{"formula": "amorphous SiO2 with 4.1 F per nm²", "case": "C atom (bonded to 2 H, N and C) of intact adsorbed (3-aminopropyl)triethoxysilane, coverage 0.69 per nm²", "xc": "HSE06 ΔSCF on r2SCAN+rVV10 geometries", "remark": "not checked against measurements; one small patch, and a learned potential made the glass; the surface is metastable, as it has a lower form", "core-level C 1s binding-energy shift (relative to C bonded to 2 H, N and C in gaseous APTES) [eV]": 0.99}